Simulation summary

Compound, Symmetry, Case, Functional, Vacuum work function [eV]
Y2Cu3Zn8Al6, R-3m, (10-11) surface, GGA-PBEsol, 4.13
orthorhombic BaGa2Si4, Fddd, (031)-oriented surface, r2SCAN meta-GGA, 3.84
hexagonal BaPt5, P6/mmm, (11-21)-oriented surface, r2SCAN meta-GGA, 4.21
La12Ni5Bi, Immm, "(011) surface, no spin", r2SCAN meta-GGA, 2.85
rhombohedral Y6Sc7Te14, R-3, (2-1-13)-oriented surface, r2SCAN meta-GGA, 3.31
Sc7Ti4N12, P-1, (1-10) surface, r2SCAN meta-GGA, 3.49
La3Pd3Se4, I-43d, (210) surface, r2SCAN meta-GGA, 3.16
tetragonal NiZnAl4, P4/mmm, "(101)-oriented surface, no spin", r2SCAN meta-GGA, 4.44